Calculated properties

SiMe4 adsorbed on bare In0.5Ga0.5As(110), coverage 0.69 per nm², intact by ωB97M-V//r2SCAN+rVV10 (remark: the same calculation in r2SCAN+rVV10 missed its lab check; the alloy is an ordered stand-in) => adsorption energy (negative if bound) -0.60 eV
tBuNH2 adsorbed on Si(111), with one H on each top Si atom, coverage 0.87 per nm², intact by rev-vdW-DF2//r2SCAN+rVV10 (remark: not checked against measurements) => adsorption energy (negative if bound) -0.26 eV
HfCp(NMe2)3 adsorbed on bare monoclinic HfO2(001), coverage 0.95 per nm², intact by RPBE-D3//r2SCAN+rVV10 (remark: not checked against measurements; partly dissociated, with a bond stretched by over 18%; the surface is metastable, as it has a lower form; a bond of the surface opens) => adsorption energy (negative if bound) -3.06 eV
(CH3)3CNH2 adsorbed on Ru(0001) with an O precoverage of 9.8 nm⁻², 1.02 nm² cell by RPBE//rev-vdW-DF2 (remark: the same calculation in rev-vdW-DF2 missed its lab check on clean surfaces) => adsorption energy (negative if bound) -0.41 eV, change in adsorption energy from the clean surface (positive if weaker) -0.10 eV
CoCp2 adsorbed on hydroxylated wurtzite ZnO(0001), with 5.6 bridging OH per nm², coverage 0.92 per nm², intact by HSE06-D3//r2SCAN+rVV10 (remark: not checked against measurements; the slab has an unscreened polarization field; at best metastable, as a reacted form is lower in r2SCAN+rVV10) => adsorption energy (negative if bound) -0.77 eV
N2H4 adsorbed on Rh(111) precovered with 11.9 F per nm², 1.01 nm² cell by r2SCAN+rVV10//rev-vdW-DF2 (remark: the same calculation in rev-vdW-DF2 missed its lab check on clean surfaces; the slab's lower magnetic state isn't used) => adsorption energy (negative if bound) -3.52 eV, change in adsorption energy from the clean surface (positive if weaker) -1.76 eV
N2O adsorbed on Mo(110) precovered with 1.1 PhMe per nm², 1.75 nm² cell by optB88-vdW//rev-vdW-DF2 (remark: the same calculation in rev-vdW-DF2 missed its lab check on clean surfaces; an adsorbed state may be short-lived; it may split as it lands) => adsorption energy (negative if bound) -2.38 eV
Ta(NMe2)5 adsorbed on fluorinated anatase TiO2(101), with 5.2 terminal F and 5.2 bridging F per nm², coverage 0.86 per nm², intact by HSE06-D3//r2SCAN+rVV10 (remark: not checked against measurements; the program warned about an electronic state; the gap nearly closes, so it's sensitive to the cell and method) => adsorption energy (negative if bound) -1.45 eV
HBr on Pt(111) precovered with 0.25 ML O in fcc sites, (2×2) cell, coverage 0.94 per nm², intact by vdW-DF2 (remark: not checked against measurements; at best metastable, as a reacted form is lower in r2SCAN+rVV10) => adsorption energy (negative if bound) -0.33 eV
Al(acac)Cl2 adsorbed on Al-terminated Ni2Al3(10-11), acac: acetylacetonate by RPBE//rev-vdW-DF2 (remark: the same calculation in rev-vdW-DF2 missed its lab check) => adsorption energy (negative if bound) -1.02 eV, formation energy (against Al(s), CH4(g), H2O(g), HCl(g) and H2(g)) 1.22 eV
adsorbed Cl atom on the Si-terminated Mo3Si(110) surface precovered with 8.9 O atoms/nm², 1.35 nm² cell by RPBE//rev-vdW-DF2 (remark: the same calculation in rev-vdW-DF2 missed its lab check on clean surfaces; the surface itself rearranges; the layer has a lower arrangement that the search missed) => adsorption energy (negative if bound) -3.10 eV
Al(N(CH3)2)2(Me-amd) adsorbed on Al-terminated NiAl(100), Me-amd: N,N'-dimethylacetamidinate by RPBE//rev-vdW-DF2 (remark: the same calculation in rev-vdW-DF2 missed its lab check) => adsorption energy (negative if bound) -1.56 eV, formation energy (against Al(s), CH4(g), NH3(g) and H2(g)) 7.16 eV
SiF2I2 adsorbed on the Si-terminated HfSi(210) surface (b < c < a) by r2SCAN+rVV10//rev-vdW-DF2 (remark: the same calculation in rev-vdW-DF2 missed its lab check; an adsorbate has partly split) => adsorption energy (negative if bound) -1.97 eV, formation energy (against HF(g), SiH4(g), HI(g) and H2(g)) -5.96 eV
Al(CH3)2Cl adsorbed on Al/Co-terminated CoAl(110) precovered with 14.3 Al per nm², 0.91 nm² cell by optB88-vdW//rev-vdW-DF2 (remark: the same calculation in rev-vdW-DF2 missed its lab check on clean surfaces; it may split as it lands) => adsorption energy (negative if bound) -1.68 eV
Al(C2H5)Cl2/RuAl(110) with mixed Al/Ru termination by rev-vdW-DF2 (remark: this method missed its lab check) => adsorption energy (negative if bound) -2.37 eV, formation energy (against Al(s), CH4(g), HCl(g) and H2(g)) -3.12 eV
Ti(CH3)Cl3 adsorbed on Al-terminated γ-TiAl(110) precovered with 17.5 Al per nm², 1.37 nm² cell by optB88-vdW//rev-vdW-DF2 (remark: the same calculation in rev-vdW-DF2 missed its lab check on clean surfaces) => adsorption energy (negative if bound) -0.57 eV